DFT results

crystal	functional	remark	log10(k∞,max/s⁻¹) at 200 °C	log10(k∞,max/s⁻¹) at 300 °C	log10(k∞,max/s⁻¹) at 400 °C
the gas-phase reaction SbCl2(NEtMe) → SbCl2 + NEtMe	a collision-limit estimate on ωB97M(2)//PBE0-D3(BJ)	not checked against measurements	-7.3	-2.6	0.7
gas-phase reaction TaF3 → TaF2 + F	a collision-limit estimate on ωB97M-V//PBE0-D3(BJ)	not checked against measurements; may be wrong, to judge by measurements; a ground state's spin is unsure	-52.8	-40.6	-32.1